Formula; Symmetry; Case; Method; Remark; Result
BaSrLaRuO₆; R3; -; rSCAN; not the ground state; total magnetic moment per atom 0.30 μB per atom
antiperovskite Ca₃NBi; -; -; DFT (PBEsol); -; calculated smallest valence-to-conduction band gap at the same k-point 0.311 eV
β-indium monoselenide; -; uniaxial [11̄00] strain of -1%; r2SCAN+D3(BJ)-ATM; -; mean atomic volume 29.7 Å^3/atom
CaY₂O₄; Cmcm; -; MACE-MPA-0+D3(BJ) (machine-learned potential); -; enthalpy of formation -3.56 eV atom⁻¹
Na2Cu2TiTe4; C2/m; -; DFT (PBEsol); -; Debye temperature (elastic) 179.2 K
Co7Al; Fm-3m; -; PBEsol+SOC; -; "electronic density of states near the Fermi level (within about 0.2 eV) 1.393 states/eV per atom; largest on-site spin moment 1.574 μB; maximum absolute site-resolved orbital moment m_orb 0.081 μB"
SrHg₂Al₂; Fmmm; -; MS-B86bl; -; electronic density of states near the Fermi level (within about 0.4 eV) 0.372 states/eV per atom
NiSe₆Br₂; P1̄; -; DFT-LDA; -; mean atomic volume 23.4 Å^3/atom